* Ba2Al7Si (P-4m2): DFT-r2SCAN mean atomic volume 23.3 A^3/atom